According to r2SCAN, Ta5B3 [I4/mmm] has a density of 13.72 g cm⁻³, a ΔE vs. competing phases of 316 meV/atom, an atomization energy per atom of 7.67 eV per atom and a DOS at EF of 0.38 per eV per atom.
At the r2SCAN+rVV10 level, AgSbSe [P-3m1] shows a density of 6.82 g cm⁻³, a ΔE vs. competing phases of 62 meV/atom, an atomization energy per atom of 2.99 eV per atom and a DOS at EF of 0.05 per eV per atom.
According to r2SCAN, Hf6Ti20FeC27 [Fm-3m] has a calculated bandgap of 0.0 eV.
At the HSE06 level, orthorhombic Ni₂CuO₃ [Ama2, #40] shows a calculated bandgap of 2.8 eV.
According to r2SCAN+rVV10, rhombohedral Pd₅Te₃ [R3, #146] has a formation energy of -0.3 eV per atom.
At the r2SCAN level, orthorhombic Zn₄SiN₄ [Pnma, #62] shows a density of 4.81 g cm⁻³, a ΔE vs. competing phases of 72 meV/atom and an atomization energy per atom of 3.67 eV per atom.
According to r2SCAN, the (10-1) surface of monoclinic Pd₂VTiSi₂ [P2₁/m, #11] has a surface energy per unit area of 2.1 J/m².
According to r2SCAN+U, AgCrVO4 [P-1] has a net spin moment of 0.0 Bohr magnetons per atom.